Calculated properties

r²SCAN with HSE06 band edges run on molybdenum disilicide on top of indium phosphide (110) (remark: this method failed a lab check: a barrier's change between two contacts on one III–V crystal; this method failed a lab check: a barrier's change between two nitrides or other such compounds on Si or Ge) finished: Schottky barrier to the conduction band = 0.350 eV, Schottky barrier to the valence band = 0.986 eV
r²SCAN+rVV10 with HSE06 band edges run on orthorhombic dimolybdenum carbide (101)/trigonal lanthanum oxide (01-11) (remark: this method failed a lab check: a barrier's change between two metals on one substrate) finished: Schottky barrier to the conduction band = 1.63 eV, Schottky barrier to the valence band = 3.64 eV
r²SCAN+rVV10 with HSE06 band edges run on Sr-ended orthorhombic perovskite-structured strontium zirconate (101)/nickel monoaluminide (110) interface finished: Schottky barrier to the conduction band = 1.14 eV
r²SCAN with HSE06 band edges run on Ir₂Si on top of silicon(110) finished: Schottky barrier to the conduction band = 0.679 eV, Schottky barrier to the valence band = 0.440 eV
r²SCAN with HSE06 band edges run on Al on InP(110) (remark: this method failed a lab check: a barrier's change between two contacts on one III–V crystal; this method failed a lab check: a barrier's change between two nitrides or other such compounds on Si or Ge) finished: Schottky barrier to the conduction band = 0.257 eV, Schottky barrier to the valence band = 1.08 eV; vs experiment: Al on InP: Schottky barrier for electrons 0.52 eV (300 K, n-type), Schottky barrier for holes 0.62 eV (single crystal, (100) face, in situ cleaned, p-type, XPS)
r²SCAN+rVV10 with HSE06 band edges run on P6222 NbGe2(10-10) on Fm-3m CaS(100) (remark: this method failed a lab check: a barrier's change between two metals on one substrate) finished: Schottky barrier to the conduction band = 0.829 eV, Schottky barrier to the valence band = 2.57 eV
r²SCAN+rVV10 with HSE06 band edges run on 1L-Sb₂Te₃ on a titanium diselenide electrode (remark: this method failed a lab check: a barrier's change between two contacts, against spectra) finished: Schottky barrier to the conduction band = 0.534 eV, Schottky barrier to the valence band = 0.200 eV
r²SCAN+rVV10 with HSE06 band edges run on P63/mmc Ti(0001) on Pmn21 Cu2MgSiSe4(010) (remark: this method failed a lab check: a barrier's change between two metals on one substrate) finished: Schottky barrier to the conduction band = 1.19 eV, Schottky barrier to the valence band = 0.931 eV
r²SCAN with HSE06 band edges run on lead on top of cadmium selenide (0001) (remark: this method failed a lab check: a barrier's change between two contacts on one III–V crystal; this method failed a lab check: a barrier's change between two nitrides or other such compounds on Si or Ge) finished: Schottky barrier to the conduction band = -0.248 eV, Schottky barrier to the valence band = 1.66 eV
r²SCAN+rVV10 with HSE06 band edges run on Pnma NiSi(111) on P42/mnm GeO2(100) (remark: this method failed a lab check: a barrier's change between two metals on one substrate) finished: Schottky barrier to the conduction band = -0.0228 eV, Schottky barrier to the valence band = 3.77 eV
r²SCAN+rVV10 with HSE06 band edges run on orthorhombic cobalt monoboride (110)/orthorhombic strontium stannate (010), fit 4 (remark: this method failed a lab check: a barrier's change between two metals on one substrate) finished: Schottky barrier to the conduction band = 0.518 eV, Schottky barrier to the valence band = 3.06 eV
r²SCAN+rVV10 with HSE06 band edges run on α-Pt₂Si(101)/fluorite thorium dioxide (111) (remark: this method failed a lab check: a barrier's change between two metals on one substrate) finished: Schottky barrier to the conduction band = 2.38 eV, Schottky barrier to the valence band = 3.65 eV
r²SCAN+rVV10 with HSE06 band edges run on 1L-SnO on a niobium diselenide electrode (remark: this method failed a lab check: a barrier's change between two contacts, against spectra) finished: Schottky barrier to the conduction band = 3.03 eV, Schottky barrier to the valence band = 0.962 eV
r²SCAN+rVV10 with HSE06 band edges run on fcc nickel(111)/trigonal lanthanum oxide (0001) (remark: this method failed a lab check: a barrier's change between two metals on one substrate) finished: Schottky barrier to the conduction band = 1.52 eV, Schottky barrier to the valence band = 3.75 eV
r²SCAN with HSE06 band edges run on magnesium on top of zinc sulfide (001) (remark: this method failed a lab check: a barrier's change between two contacts on one III–V crystal; this method failed a lab check: a barrier's change between two nitrides or other such compounds on Si or Ge) finished: Schottky barrier to the conduction band = 1.16 eV, Schottky barrier to the valence band = 2.20 eV; vs experiment: Mg on ZnS: Schottky barrier for electrons 0.82 eV (300 K)
r²SCAN+rVV10 with HSE06 band edges run on hexagonal hafnium diboride (0001)/4H silicon carbide (0001)B, fit 3 (remark: this method failed a lab check: a barrier's change between two metals on one substrate) finished: Schottky barrier to the conduction band = 0.664 eV, Schottky barrier to the valence band = 2.48 eV